formula, space group, theory, magnetisation [T]
CdF6Li2Mn, "R3, No. 146", r2SCAN+U, 0.52
K2GdCl5, Pnma, r2SCAN+rVV10, 0.39